compound, functional, new Sn–H bond length in the first product [Å], MBO of the newly formed Sn–H bond in product 1, Hirshfeld atomic charge of tin in product 1 [e], d(Ge–C) of the new bond in the second product [Å], BO_Mayer(Ge–C) of the new bond in product 2, Hirshfeld charge of the germanium atom in the second product [e]
homogeneous gas reaction in which Sn(CH₃)₄ and GeH₄ swap ligands to yield SnH(CH₃)₃ and GeH₃CH₃, ωB97X-D3(BJ), 1.72, 0.93, 0.47, 1.95, 1.06, 0.28